[HSE06 on r2SCAN geometries] a-InGaZnO4 at a low density of 5.53 g/cm³, Ga atom (bonded to 5 O; 3.77 Å from the defect) at interstitial H (charge -1; as H on metal; nearest metals In at 1.9 Å, In at 2.0 Å, Zn at 2.2 Å, Ga at 3.2 Å and Zn at 3.3 Å) (remark: such values missed their lab check; a learned potential made the glass; usually not the lowest form at this charge): nuclear quadrupole coupling constant C_Q of ⁷¹Ga = -22.5 MHz